At the DFT-r2SCAN level, Ag₂AuGa intermetallic (Pnma, No. 62) shows an atomic volume of 17.6 A^3/atom.
According to DFT-r2SCAN, Pt₂MnIn intermetallic (Pmmn, No. 59) has a heat of formation of -0.62 eV atom⁻¹.